We ran r2SCAN on a neutral phosphorus-on-palladium antisite (P_Pd) (4-fold site) in AuPd₃La₂P₄ in P4̄m2, tetragonal (40-atom supercell) and found that its density of states within about 0.4 eV of the Fermi level is 0.354 states/eV per atom. When In₂AlCu₉ in Immm, orthorhombic is calculated with LDA, the density of states within about 0.4 eV of the Fermi level is 0.262 states/eV per atom. We ran GFN1-xTB (tight binding) on Si₆CGe₅ in Pm, monoclinic and found that its density of states within about 0.4 eV of the Fermi level is 0.116 states/eV per atom. When the neutral platinum vacancy (V_Pt) in PtSTe in P2₁/m, monoclinic (24-atom supercell) is calculated with sX-LDA, the density of states within about 0.4 eV of the Fermi level is 0.283 states/eV per atom.